When Zr7C3N4 (space group C2/m, #12) is calculated with HISS, the density of electronic states g(E) within roughly 0.4 eV on either side of the Fermi level is 0.204 states/eV per atom. We ran LDA on a Nb-on-Al substitution in Heusler AlCo2Ta (1 out of 8) and found that its density of electronic states g(E) within roughly 0.4 eV on either side of the Fermi level is 0.935 states/eV per atom, its spin polarization ratio near the Fermi energy is -5.01 %, its total spin moment per cell is 12.39 Bohr magnetons and its largest local spin magnetic moment μ_spin is 0.830 Bohr magnetons. When AlPdCoSc (space group F-43m, #216) is calculated with MS-B86bl, the density of electronic states g(E) within roughly 0.4 eV on either side of the Fermi level is 0.318 states/eV per atom, the spin polarization ratio near the Fermi energy is 48.65 % and the largest local spin magnetic moment μ_spin is 1.308 Bohr magnetons. We ran PBEsol on Y substituting for Sr in Sr2Pd4In3Ga (space group P-4m2) (1 in 8) and found that its density of electronic states g(E) within roughly 0.4 eV on either side of the Fermi level is 0.505 states/eV per atom. We ran HSE06 on a Sb-on-Zr substitution in AlB2-type zirconium boride (with 4.17% antimony) and found that its density of electronic states g(E) within roughly 0.4 eV on either side of the Fermi level is 0.101 states/eV per atom. We ran PBEsol on InAu2IrSc4 (space group C2/m, #12) and found that its density of electronic states g(E) within roughly 0.4 eV on either side of the Fermi level is 0.652 states/eV per atom. When a neutral Sn vacancy (site 1 of 3) in Sn3Ge13 (space group Cm) (48-atom cell) is calculated with LDA, the density of electronic states g(E) within roughly 0.4 eV on either side of the Fermi level is 0.161 states/eV per atom. We ran PBEsol on Pd8Pt3Mg2 (space group P-1, #2) and found that its density of electronic states g(E) within roughly 0.4 eV on either side of the Fermi level is 1.072 states/eV per atom.